{"compound": "V2Cr2Mo", "space_group": "Amm2, #38", "method": "DFT (r2SCAN)", "average bond length from Mo to its 8 closest atoms [Å]": 2.558}
{"compound": "CrMo2Fe6Si3", "space_group": "Immm, #71", "method": "DFT (PBEsol)", "average bond length from Mo to its 8 closest atoms [Å]": 2.464}
{"compound": "Ta10MoW", "space_group": "C2/m", "method": "DFT (r2SCAN)", "average bond length from Mo to its 8 closest atoms [Å]": 2.804, "average bond length from W to its 8 closest atoms [Å]": 2.817}
{"compound": "V3MoW", "space_group": "Cmcm", "method": "DFT (r2SCAN)", "average bond length from Mo to its 8 closest atoms [Å]": 2.640}